Relaxed structures from a DFT study of Te on O's site in In2O3 (Ia-3)

They can include metastable forms and reference structures, such as a clean host or a free molecule. Learned potentials proposed many of the starting structures, and made any amorphous part.

A periodic cell (In64O95Te, charge +1, net moment 1 μB), relaxed in HSE06:
160
Lattice="0 -10.157 -10.157 0 -10.157 10.157 -10.157 0 10.157" pbc="T T T"
In -2.194 -10.152 -7.612
In -0.002 -7.627 -7.271
O -0.954 -11.511 -6.385
O -1.425 -8.798 -6.05
In -2.545 -12.367 -5.087
In -5.076 -10.147 -5.069
In -0.004 -5.085 -5.066
In -0.008 -10.129 -5.043
O -1.407 -13.899 -4.147
O -3.653 -8.816 -4.109
O -4.108 -11.581 -3.742
O -1.351 -11.136 -3.652
O -0.972 -6.508 -3.739
In -0.002 -12.683 -2.884
In -2.186 -15.231 -2.547
In -2.886 -10.161 -2.542
In -2.2 -5.093 -2.533
In -0.008 -17.778 -2.195
In -5.066 -12.69 -2.194
In -0.02 -7.662 -2.213
O -3.728 -14.263 -1.439
O -0.972 -13.813 -1.359
O -6.418 -11.125 -1.435
O -1.351 -9.2 -1.415
O -4.107 -8.738 -1.349
O -0.973 -3.666 -1.287
O -1.424 -16.581 -0.976
O -3.652 -11.504 -0.979
O -1.405 -6.442 -0.998
In -5.043 -15.237 0
In -0.004 -15.231 -0.006
In -2.527 -13.036 -0.006
In -7.58 -12.344 -0.022
In -5.068 -10.17 -0.019
In -0.006 -10.158 0.001
In -2.545 -7.951 -0.001
In -2.599 -2.839 -0.043
O -6.533 -8.842 0.938
O -3.853 -6.483 0.883
O -3.624 -16.583 0.978
O -1.426 -11.494 0.976
O -1.387 -1.417 0.995
O -0.964 -18.927 1.34
O -4.08 -13.811 1.334
O -6.032 -11.576 1.342
O -0.974 -8.719 1.341
O -4.33 -3.565 1.254
O -1.33 -14.258 1.412
O -8.76 -11.053 1.384
O -3.733 -9.203 1.411
O -6.443 -6.045 1.429
In -5.153 -7.722 2.148
Te -1.265 -4.593 2.082
In -0.004 -12.691 2.199
In -9.936 -12.483 2.328
In -2.86 -15.232 2.537
In -2.189 -10.154 2.543
In -3.724 -5.095 2.546
In -7.248 -10.158 2.556
In -5.046 -12.698 2.875
In -5.174 -2.443 2.919
O -6.354 -14.263 3.646
O -4.085 -16.658 3.739
O -1.329 -16.2 3.657
O -0.965 -11.572 3.744
O -3.726 -11.122 3.662
O -8.816 -9.201 3.661
O -6.068 -8.76 3.737
O -1.224 -6.125 3.734
O -6.442 -4.122 3.66
O -3.732 -0.973 3.659
O -9.045 -13.76 3.789
O -4.25 -6.605 3.808
O -3.619 -13.892 4.106
O -6.477 -11.5 4.106
O -1.421 -8.81 4.107
O -8.736 -6.43 4.113
O -3.847 -3.694 4.188
In -2.536 -17.426 5.078
In -10.069 -15.241 5.13
In -5.053 -15.238 5.07
In -7.554 -13.019 5.116
In -2.53 -12.353 5.082
In -5.072 -10.161 5.081
In -0.011 -10.148 5.089
In -7.626 -7.968 5.08
In -2.537 -7.287 5.097
In -7.662 -2.874 5.083
In -5.157 -5.064 5.2
O -6.487 -16.578 6.037
O -1.426 -13.893 6.088
O -8.725 -11.493 6.063
O -3.661 -8.812 6.051
O -6.529 -6.43 6.086
O -6.03 -13.828 6.416
O -4.11 -11.576 6.422
O -9.182 -8.737 6.423
O -0.97 -6.496 6.427
O -6.103 -3.62 6.448
O -6.423 -19.344 6.499
O -3.737 -16.211 6.512
O -8.806 -14.25 6.532
O -1.351 -11.127 6.509
O -6.421 -9.187 6.496
O -3.736 -6.054 6.498
O -8.833 -4.105 6.523
In -5.076 -17.786 7.264
In -0.013 -12.691 7.285
In -5.082 -7.631 7.281
In -7.295 -15.26 7.591
In -7.958 -10.162 7.623
In -2.891 -10.148 7.607
In -7.264 -5.062 7.627
In -5.103 -12.68 7.942
O -8.832 -16.211 8.735
O -3.75 -14.253 8.725
O -6.42 -11.128 8.74
O -1.354 -9.192 8.731
O -8.767 -6.115 8.658
O -6.109 -16.693 8.78
O -9.192 -11.579 8.821
O -4.108 -8.738 8.815
O -6.023 -6.495 8.814
O -9.184 -1.43 8.817
O -6.552 -13.885 9.131
O -8.754 -18.98 9.173
O -3.67 -11.482 9.174
O -8.73 -8.828 9.181
O -6.479 -3.742 9.188
In -5.18 -15.249 10.037
In -9.984 -5.125 10.002
In -0.018 -10.167 10.126
In -7.553 -7.313 10.135
In -7.66 -17.442 10.157
In -7.636 -12.347 10.158
In -5.083 -10.147 10.157
In -2.533 -7.963 10.158
O -8.736 -13.889 11.134
O -6.471 -8.812 11.133
O -8.688 -3.709 11.122
O -9.205 -16.663 11.499
O -6.092 -11.532 11.503
O -9.06 -6.554 11.466
O -8.83 -11.116 11.586
O -3.724 -9.198 11.575
O -6.36 -6.046 11.571
In -5.051 -7.614 12.36
In -7.985 -15.24 12.7
In -7.291 -10.127 12.688
In -7.887 -5.072 12.685
In -10.082 -7.654 13.011
O -8.807 -9.184 13.828
O -9.204 -13.816 13.903
O -6.039 -8.736 13.889
O -8.677 -6.401 14.246
O -6.546 -11.47 14.291
In -7.601 -7.959 15.235
O -8.757 -11.493 16.216
O -9.185 -8.724 16.572
In -7.966 -10.153 17.767

A periodic cell (In64O95Te, charge +2), relaxed in HSE06:
160
Lattice="0 -10.157 -10.157 0 -10.157 10.157 -10.157 0 10.157" pbc="T T T"
In -2.199 -10.152 -7.609
O -0.957 -11.563 -6.43
O -1.415 -8.81 -6.047
In 0 -15.23 -5.077
In -0.006 -5.101 -5.087
In -2.423 -12.298 -5.013
O -1.407 -13.89 -4.09
O -3.613 -8.781 -4.045
O -4.134 -11.595 -3.749
O -0.963 -6.509 -3.737
O -1.319 -11.094 -3.625
In -0.005 -12.712 -2.905
In -2.183 -5.093 -2.574
In -2.198 -15.236 -2.529
In -2.865 -10.153 -2.496
In -0.006 -17.778 -2.19
In -5.077 -12.698 -2.178
O -3.734 -14.265 -1.424
O -6.421 -11.133 -1.422
O -1.322 -9.177 -1.398
O -0.944 -3.689 -1.366
O -0.961 -13.819 -1.342
O -4.093 -8.724 -1.321
O -1.429 -16.583 -0.972
O -3.642 -11.494 -0.961
O -1.431 -6.421 -0.971
In -2.452 -2.846 -0.128
In -0.035 -15.274 0.008
In -2.526 -13.04 -0.001
In -7.625 -12.359 0.003
In -10.153 -10.155 0.007
In -5.081 -10.146 0.002
In -2.524 -7.96 0.012
In -0.009 -5.104 0.011
O -3.655 -16.584 0.971
O -1.347 -11.497 0.965
O -6.496 -8.796 0.975
O -3.648 -6.375 0.976
O -1.434 -1.342 0.967
O -4.136 -3.606 1.121
O -4.113 -13.817 1.324
O -6.052 -11.568 1.325
O -0.963 -18.899 1.352
O -1.359 -14.261 1.423
O -8.817 -11.137 1.424
O -3.722 -9.158 1.423
O -0.949 -8.74 1.358
O -6.399 -6.002 1.392
O -1.416 -4.097 1.4
In -5.088 -7.607 2.189
In -0.008 -2.541 2.186
In -2.885 -15.236 2.532
In -7.275 -10.155 2.528
In -2.188 -10.156 2.534
In -2.868 -5.102 2.56
In -5.081 -12.696 2.856
In -10.149 -7.618 2.885
In -0.028 -7.592 2.899
O -1.338 -16.208 3.647
O -6.425 -14.265 3.613
O -3.725 -11.137 3.621
O -4.098 -16.673 3.735
O -9.203 -13.816 3.723
O -0.947 -11.571 3.722
O -8.807 -9.183 3.653
O -6.048 -8.717 3.733
O -4.105 -6.498 3.734
O -1.347 -6.045 3.67
O -6.464 -4.186 3.848
In -5.083 -2.517 3.86
O -3.686 -0.869 3.85
O -3.657 -13.898 4.082
O -6.499 -11.494 4.08
O -1.439 -8.812 4.112
O -8.724 -6.42 4.104
O -3.544 -3.807 4.206
In -5.076 -15.228 5.045
In -7.621 -13.031 5.041
In -2.539 -12.366 5.046
In -5.073 -10.16 5.043
In -2.523 -17.421 5.071
In -10.139 -10.137 5.072
In -0.033 -10.149 5.102
In -7.623 -7.971 5.071
In -2.531 -7.284 5.097
In -5.065 -20.157 5.172
In -5.108 -5.218 5.154
In -7.742 -2.919 5.161
O -6.484 -16.567 6.032
O -1.412 -13.894 6.03
O -8.739 -11.503 6.038
O -3.667 -8.817 6.034
O -6.542 -6.455 6.115
O -6.057 -13.808 6.352
O -4.106 -11.575 6.367
O -9.18 -8.73 6.427
O -0.976 -6.493 6.426
O -6.031 -3.635 6.409
O -6.433 -19.286 6.549
O -3.735 -16.197 6.481
O -8.818 -14.257 6.481
O -1.353 -11.142 6.481
O -6.411 -9.203 6.488
O -3.738 -6.087 6.53
O -8.84 -4.141 6.541
In -5.048 -17.752 7.287
In -0.02 -12.691 7.281
In -5.098 -7.641 7.279
In -7.304 -15.276 7.548
In -7.96 -10.147 7.587
In -2.855 -10.141 7.561
In -7.287 -5.088 7.661
In -5.078 -12.704 7.872
In -10.153 -7.62 7.966
O -8.824 -16.217 8.726
O -3.73 -14.265 8.672
O -6.45 -11.152 8.726
O -1.34 -9.188 8.734
O -6.083 -16.717 8.789
O -9.256 -11.548 8.77
O -4.062 -8.694 8.785
O -6.051 -6.532 8.841
O -8.818 -6.074 8.76
O -9.198 -1.43 8.827
O -6.516 -13.963 9.051
O -3.624 -11.495 9.079
O -8.741 -18.978 9.195
O -8.709 -8.829 9.196
O -6.505 -3.751 9.193
In -7.816 -12.511 9.917
In -5.059 -15.346 10.01
In -5.027 -10.055 10.017
In -7.64 -17.436 10.161
In -10.126 -10.13 10.176
In -2.506 -7.954 10.174
In -7.618 -7.298 10.174
In -5.072 -5.093 10.159
O -8.799 -13.93 11.102
O -8.765 -3.749 11.121
O -6.489 -8.936 11.162
O -9.174 -16.662 11.508
Te -5.519 -12.393 11.475
O -9.192 -6.513 11.512
O -8.624 -11.181 11.554
O -3.725 -9.18 11.568
O -6.428 -6.113 11.581
In -10.151 -12.71 12.351
In -5.057 -7.627 12.359
In -7.941 -15.234 12.695
In -7.964 -5.086 12.689
In -7.37 -10.038 12.805
O -9.184 -13.827 13.88
O -8.875 -9.14 13.857
O -6.079 -8.69 13.921
O -8.746 -6.408 14.274
O -6.643 -11.367 14.424
In -7.656 -7.918 15.289
O -8.781 -11.499 16.242
O -9.195 -8.741 16.593
In -7.968 -10.159 17.798

A periodic cell (In64O95Te, charge +3, net moment 1 μB), relaxed in HSE06:
160
Lattice="0 -10.157 -10.157 0 -10.157 10.157 -10.157 0 10.157" pbc="T T T"
In -2.213 -10.15 -7.637
O -0.965 -11.551 -6.495
O -1.415 -8.81 -6.096
In -0.002 -15.217 -5.092
In -2.526 -12.343 -5.09
In -5.035 -10.151 -5.105
In -0.009 -5.112 -5.102
O -1.409 -13.872 -4.113
O -3.643 -8.815 -4.109
O -4.086 -11.57 -3.744
O -1.329 -11.117 -3.685
O -0.978 -6.504 -3.735
In -2.215 -15.181 -2.56
In -2.852 -10.149 -2.542
In -2.212 -5.095 -2.541
In -0.116 -17.712 -2.263
In -5.029 -12.706 -2.212
O -3.727 -14.252 -1.41
O -6.4 -11.122 -1.417
O -1.328 -9.172 -1.395
O -0.958 -13.81 -1.336
O -4.081 -8.731 -1.344
O -0.972 -3.537 -1.326
O -1.45 -16.543 -0.99
O -3.629 -11.496 -0.977
O -1.421 -6.381 -0.974
In -5.089 -15.223 0.003
In -0.028 -15.223 0.02
In -2.532 -13.028 0.022
In -7.549 -12.392 0.002
In -5.022 -10.155 -0.001
In -2.513 -7.953 0.012
In -5.088 -5.094 0.001
In -2.65 -2.996 0.05
Te -9.47 -9.343 0.595
O -6.476 -8.812 0.911
O -1.482 -1.395 0.91
O -3.692 -16.567 0.967
O -1.415 -11.493 1.03
O -3.65 -6.42 0.964
O -1.022 -18.681 1.314
O -4.114 -13.814 1.342
O -6.017 -11.564 1.342
O -1.357 -14.256 1.441
O -8.709 -11.15 1.437
O -3.715 -9.179 1.438
O -0.962 -8.735 1.389
O -1.361 -4.126 1.42
O -4.155 -3.697 1.364
O -6.4 -6.032 1.469
In -0.012 -12.681 2.224
In -5.038 -7.618 2.195
In -0.022 -2.572 2.183
In -2.902 -15.238 2.534
In -7.179 -10.158 2.597
In -2.192 -10.151 2.578
In -2.885 -5.097 2.557
In -5.082 -12.722 2.882
In -5.073 -2.531 2.886
In -10.147 -7.537 2.991
O -6.404 -4.113 3.64
O -3.719 -0.969 3.635
O -4.113 -16.667 3.729
O -1.368 -16.19 3.677
O -6.436 -14.276 3.668
O -9.192 -13.815 3.734
O -3.741 -11.142 3.657
O -8.794 -9.193 3.668
O -6.037 -8.721 3.719
O -4.108 -6.492 3.736
O -1.338 -6.061 3.653
O -0.999 -11.587 3.859
O -3.679 -13.918 4.107
O -6.491 -11.525 4.116
O -8.712 -6.411 4.126
O -3.647 -3.726 4.103
O -1.41 -8.83 4.186
In -5.105 -10.165 5.043
In -7.572 -2.928 5.015
In -2.554 -17.436 5.078
In -5.095 -15.26 5.076
In -7.621 -13.061 5.095
In -2.583 -12.406 5.068
In -10.142 -10.163 5.07
In -7.619 -7.967 5.095
In -2.556 -7.25 5.062
In -5.065 -5.067 5.078
In -0.028 -10.158 5.155
O -1.436 -13.916 6.029
O -3.726 -8.782 5.979
O -6.499 -6.416 6.032
O -6.494 -16.609 6.078
O -8.732 -11.518 6.053
O -6.053 -13.837 6.425
O -4.108 -11.604 6.384
O -9.19 -8.738 6.423
O -0.991 -6.474 6.379
O -8.762 -4.203 6.421
O -6.043 -3.65 6.419
O -6.4 -19.369 6.468
O -3.744 -16.21 6.501
O -8.822 -14.3 6.536
O -6.43 -9.204 6.485
O -3.736 -6.042 6.502
O -1.26 -11.145 6.869
In -5.131 -7.584 7.247
In -5.058 -17.785 7.286
In -10.146 -12.686 7.286
In -3.096 -10.088 7.507
In -7.282 -15.267 7.621
In -7.962 -10.159 7.625
In -7.25 -5.091 7.621
In -5.096 -12.721 7.953
In -10.146 -7.611 7.964
O -1.524 -9.057 8.593
O -3.754 -14.279 8.729
O -6.395 -11.155 8.724
O -8.82 -6.022 8.74
O -9.061 -1.562 8.664
O -6.05 -16.664 8.828
O -8.81 -16.401 8.764
O -9.179 -11.56 8.83
O -4.223 -8.733 8.787
O -6.059 -6.486 8.817
In -0.812 -10.971 9.145
O -6.521 -13.922 9.188
O -3.576 -11.479 9.162
O -8.726 -8.803 9.191
O -6.475 -3.731 9.166
In -2.663 -7.897 10.073
In -7.623 -12.354 10.162
In -5.099 -10.172 10.167
In -10.144 -10.144 10.185
In -7.622 -7.269 10.167
In -10.153 -5.071 10.159
In -7.544 -17.322 10.252
O -8.749 -13.879 11.115
O -6.501 -8.818 11.145
O -8.749 -3.702 11.129
O -9.208 -16.578 11.547
O -6.049 -11.585 11.497
O -3.703 -9.18 11.532
O -9.19 -6.487 11.518
O -8.817 -11.118 11.618
O -6.434 -6.041 11.577
In -5.099 -7.613 12.351
In -7.967 -15.193 12.7
In -7.281 -10.157 12.722
In -7.967 -5.088 12.707
In -10.142 -7.622 13.07
O -9.2 -13.815 13.886
O -8.815 -9.195 13.926
O -6.044 -8.738 13.89
O -6.475 -11.499 14.267
O -8.734 -6.435 14.299
In -7.592 -7.965 15.247
O -8.753 -11.578 16.092
O -9.15 -8.846 16.824
In -10.068 -12.893 17.289
In -7.837 -10.382 17.582

A periodic cell (In64O95Te, charge +5, net moment 1 μB), relaxed in HSE06:
160
Lattice="0 -10.157 -10.157 0 -10.157 10.157 -10.157 0 10.157" pbc="T T T"
In -2.275 -10.047 -7.496
O -0.998 -11.535 -6.493
O -1.396 -8.789 -6.013
In -2.535 -12.35 -5.065
In -5.061 -10.157 -5.09
O -1.408 -13.877 -4.113
O -3.656 -8.818 -4.109
O -4.09 -11.568 -3.741
O -1.322 -11.125 -3.664
O -0.975 -6.499 -3.733
In -2.219 -15.185 -2.562
In -2.229 -5.1 -2.589
In -2.853 -10.141 -2.539
In -0.145 -17.748 -2.297
In -5.027 -12.708 -2.214
O -3.725 -14.251 -1.41
O -6.424 -11.138 -1.427
O -1.329 -9.123 -1.408
O -0.945 -13.836 -1.334
O -4.094 -8.719 -1.339
O -0.973 -3.362 -1.307
O -1.457 -16.582 -1.006
O -3.638 -11.488 -0.979
O -1.431 -6.279 -0.968
In -0.038 -15.268 0.018
In -5.08 -15.225 0.004
In -2.53 -13.03 0.012
In -7.54 -12.388 -0.008
In -5.048 -10.15 -0.021
In -2.52 -7.925 -0.004
In -2.726 -3.104 0.012
Te -9.706 -9.636 0.807
O -6.644 -8.864 0.854
O -0.959 -0.877 0.945
O -3.691 -16.579 0.966
O -1.415 -11.49 1.005
O -3.639 -6.388 0.952
O -4.104 -13.816 1.344
O -6.013 -11.559 1.339
O -1.074 -18.678 1.419
O -1.347 -14.275 1.429
O -3.771 -9.159 1.431
O -0.986 -8.726 1.363
O -1.394 -3.945 1.412
O -4.197 -3.71 1.351
O -8.679 -11.179 1.523
O -6.391 -6.058 1.468
In -0.015 -12.694 2.208
In -5.033 -7.598 2.203
In -2.899 -15.234 2.533
In -7.133 -10.156 2.615
In -2.21 -10.148 2.553
In -2.895 -5.068 2.563
In -5.066 -12.722 2.882
In 0 -7.613 2.889
In -5.09 -2.527 2.891
In -10.146 -7.519 3.025
O -6.432 -14.27 3.648
O -8.807 -9.207 3.638
O -1.335 -6.021 3.614
O -6.402 -4.123 3.625
O -4.107 -16.669 3.722
O -1.368 -16.184 3.685
O -3.737 -11.129 3.678
O -6.033 -8.705 3.712
O -4.107 -6.472 3.728
O -3.741 -0.97 3.654
O -9.175 -13.828 3.761
O -0.998 -11.588 3.817
O -3.667 -13.908 4.123
O -6.476 -11.526 4.126
O -1.421 -8.811 4.149
O -8.7 -6.407 4.118
O -3.654 -3.711 4.091
In -5.103 -15.271 5.048
In -0.005 -15.267 5.05
In -2.557 -7.232 5.031
In -7.563 -2.937 4.997
In -2.567 -17.424 5.096
In -7.618 -13.064 5.093
In -2.566 -12.385 5.078
In -10.131 -10.166 5.105
In -5.104 -10.164 5.052
In -0.028 -10.155 5.097
In -7.613 -7.963 5.095
In -5.067 -5.061 5.079
In -0.004 -5.073 5.075
O -3.733 -8.755 5.955
O -6.498 -6.416 6.029
O -6.499 -16.621 6.061
O -1.418 -13.914 6.053
O -8.719 -11.523 6.06
O -6.08 -13.869 6.39
O -4.114 -11.587 6.448
O -9.168 -8.731 6.42
O -1.008 -6.486 6.361
O -8.746 -4.216 6.414
O -6.043 -3.648 6.413
O -6.416 -19.369 6.47
O -3.76 -16.21 6.493
O -8.832 -14.316 6.547
O -6.418 -9.203 6.49
O -3.739 -6.037 6.495
O -1.316 -11.139 6.715
In -5.127 -7.571 7.246
In -5.069 -17.796 7.272
In -10.138 -12.697 7.298
In -3.081 -10.023 7.462
In -7.308 -15.31 7.597
In -7.938 -10.157 7.632
In -7.234 -5.096 7.62
In -5.159 -12.762 7.884
In -10.133 -7.593 7.959
O -3.795 -14.267 8.669
O -6.304 -11.168 8.726
O -1.416 -9.136 8.67
O -8.825 -5.999 8.74
O -9.127 -1.433 8.7
O -6.056 -16.669 8.814
O -8.817 -16.504 8.753
O -9.138 -11.558 8.825
O -4.181 -8.758 8.779
O -6.053 -6.498 8.818
In -1.03 -11.205 8.959
O -6.545 -13.941 9.162
O -8.721 -8.798 9.185
O -6.48 -3.738 9.167
O -3.228 -11.426 9.289
In -5.121 -15.268 10.14
In -2.648 -7.916 10.093
In -7.539 -17.321 10.239
In -7.618 -12.377 10.168
In -5.088 -10.157 10.186
In -10.144 -10.14 10.173
In -7.625 -7.263 10.163
In -10.134 -5.027 10.158
O -8.743 -13.935 11.105
O -6.503 -8.818 11.135
O -8.76 -3.677 11.134
O -9.19 -16.689 11.509
O -6.031 -11.591 11.479
O -3.714 -9.189 11.546
O -9.211 -6.456 11.506
O -8.81 -11.143 11.6
O -6.44 -6.044 11.568
In -5.113 -7.604 12.353
In -10.129 -2.571 12.428
In -7.965 -15.213 12.693
In -7.286 -10.157 12.708
In -7.957 -5.101 12.712
O -9.199 -13.825 13.877
O -8.822 -9.19 13.889
O -6.051 -8.743 13.885
O -6.489 -11.499 14.253
O -8.745 -6.439 14.287
In -7.604 -7.971 15.23
O -8.749 -11.582 16.085
O -9.162 -8.852 16.789
In -10.012 -12.887 17.233
In -7.855 -10.37 17.577

A periodic cell (In64O95Te, charge +6), relaxed in HSE06:
160
Lattice="0 -10.157 -10.157 0 -10.157 10.157 -10.157 0 10.157" pbc="T T T"
In -2.242 -10.155 -7.64
In -0.022 -7.627 -7.286
O -1.002 -11.608 -6.363
O -1.45 -8.819 -6.074
In -2.563 -12.362 -5.102
In -0.01 -10.114 -5.126
In -5.047 -10.138 -5.032
O -3.647 -8.814 -4.101
O -1.46 -13.879 -3.98
O -4.095 -11.624 -3.755
O -0.952 -6.472 -3.748
O -1.29 -10.989 -3.525
In -2.298 -15.324 -2.608
In -2.996 -10.229 -2.614
In -2.187 -5.071 -2.55
In -5.112 -12.686 -2.197
O -3.69 -14.274 -1.436
O -6.401 -11.11 -1.419
O -3.819 -8.746 -1.346
O -0.962 -3.729 -1.333
O -0.942 -12.946 -1.086
O -1.423 -16.418 -1.001
O -3.665 -11.494 -0.958
O -1.313 -6.626 -1.004
Te -0.493 -11.175 -0.499
In -7.623 -12.367 0.014
In -5.068 -10.162 0.031
In -5.07 -5.073 0.008
In -0.003 -5.098 0.025
In -2.533 -2.881 0
In -2.785 -13.138 0.103
In -2.567 -7.862 0.134
O -6.484 -8.824 0.945
O -3.659 -16.588 0.968
O -3.663 -6.36 1.005
O -1.427 -1.347 0.994
O -1.633 -11.603 1.063
O -1.046 -18.883 1.319
O -6.039 -11.591 1.343
O -4.124 -3.61 1.343
O -1.397 -14.323 1.365
O -4.205 -13.897 1.41
O -8.828 -11.16 1.416
O -3.737 -9.15 1.448
O -1.019 -8.72 1.357
O -6.429 -6.043 1.409
O -1.339 -4.141 1.423
In -5.124 -7.602 2.213
In -0.008 -2.552 2.216
In -0.126 -12.847 2.287
In -7.286 -10.172 2.527
In -2.906 -15.276 2.585
In -2.238 -10.114 2.612
In -2.917 -5.028 2.554
In -5.103 -12.692 2.919
In -5.073 -2.56 2.903
In -0.133 -7.473 3.048
O -8.829 -9.174 3.627
O -3.767 -0.953 3.648
O -1.338 -16.203 3.654
O -6.42 -14.296 3.672
O -0.974 -11.562 3.71
O -3.732 -11.134 3.672
O -6.062 -8.751 3.721
O -4.123 -6.494 3.724
O -1.4 -5.964 3.733
O -6.437 -4.083 3.656
O -4.113 -16.662 3.765
O -9.204 -13.851 3.755
O -3.65 -13.885 4.11
O -6.498 -11.504 4.099
O -1.399 -8.791 4.139
O -8.75 -6.415 4.098
O -3.663 -3.738 4.131
In -7.608 -7.948 5.021
In -5.118 -5.09 5.049
In -2.523 -17.429 5.074
In -10.156 -15.234 5.115
In -5.047 -15.206 5.111
In -7.585 -13.05 5.051
In -2.553 -12.353 5.112
In -5.082 -10.169 5.067
In -0.003 -10.188 5.073
In -2.605 -7.283 5.081
In -7.628 -2.886 5.097
O -8.728 -11.47 5.952
O -3.661 -8.831 6.042
O -6.524 -6.419 6.039
O -6.456 -16.537 6.09
O -1.412 -13.88 6.053
O -6.054 -13.798 6.433
O -4.105 -11.568 6.431
O -9.17 -8.727 6.417
O -0.99 -6.512 6.409
O -6.027 -3.636 6.405
O -6.374 -19.314 6.547
O -3.698 -16.216 6.503
O -8.809 -14.284 6.491
O -1.335 -11.12 6.505
O -6.416 -9.178 6.468
O -3.791 -6.073 6.462
O -8.813 -4.089 6.492
In -10.1 -12.694 7.034
In -5.086 -7.647 7.227
In -5.008 -17.75 7.309
In -0.003 -12.7 7.288
In -7.91 -10.138 7.542
In -7.247 -15.238 7.63
In -2.883 -10.151 7.621
In -7.227 -5.007 7.56
In -9.955 -7.425 7.848
In -10.139 -17.763 7.922
In -5.04 -12.704 7.95
O -9.041 -11.676 8.619
O -8.819 -16.173 8.743
O -3.715 -14.279 8.747
O -1.359 -9.105 8.719
O -5.959 -6.439 8.745
O -8.735 -5.941 8.748
O -6.009 -16.699 8.833
O -6.44 -11.131 8.756
O -4.146 -8.727 8.821
O -9.184 -1.424 8.814
O -8.757 -18.958 9.127
O -8.78 -8.734 9.124
O -6.47 -13.922 9.176
O -3.67 -11.494 9.203
O -6.468 -3.728 9.195
In -7.456 -7.101 10.018
In -7.6 -17.457 10.137
In -7.556 -12.441 10.125
In -5.117 -10.161 10.131
In -0.016 -10.152 10.148
In -2.567 -7.938 10.129
In -10.124 -15.322 10.245
In -5.068 -5.088 10.151
O -8.793 -13.852 11.142
O -9.291 -11.179 11.066
O -6.822 -8.879 11.113
In -9.123 -9.023 11.171
O -8.72 -3.818 11.159
O -9.161 -16.695 11.508
O -9.189 -6.724 11.469
O -6.209 -11.582 11.556
O -3.888 -9.189 11.59
O -6.412 -6.081 11.574
In -5.066 -7.578 12.39
In -7.941 -15.263 12.716
In -7.939 -5.093 12.721
In -7.049 -10.179 12.885
O -8.909 -9.332 13.346
O -9.178 -13.821 13.893
O -6.06 -8.67 13.952
O -8.739 -6.465 14.271
O -6.439 -11.51 14.362
In -10.156 -15.222 15.227
In -7.548 -7.879 15.322
O -8.727 -11.474 16.184
O -9.151 -8.718 16.449
In -7.947 -10.165 17.769
